Calculated properties

r²SCAN gives the (30-31) surface of La6PdGa2 (space group P-62m) a specific surface energy of 0.90 J m-2.
r²SCAN predicts that SrBa3Ge2 (space group Pmc21, no. 26) has a bulk modulus of 26 GPa.